Simulation summary

HSE06 run on zinc-blende CdS [F-43m], B on Cd's site finished: distance between B and its nearest neighbor S in the +1 charge state = 2.01 Å, off-center displacement of B (charge state +1) = 0.02 Å
r2SCAN+rVV10 run on triclinic ordered GeSe0.75S0.25 [P-1], interstitial B, ordered alloy finished: distance between B and its nearest neighbor S in the +3 charge state = 1.89 Å, distance between B and its nearest neighbor S in the +1 charge state = 1.90 Å, distance between B and its nearest neighbor S in the -1 charge state = 1.77 Å, distance between B and its nearest neighbor S in the -2 charge state = 1.81 Å, distance between B and its nearest neighbor S in the -3 charge state = 1.83 Å
HSE06 run on 1T-HfS2, interstitial B (remark: the guest may have taken a host atom's site) finished: distance between B and its nearest neighbor S in the +3 charge state = 1.84 Å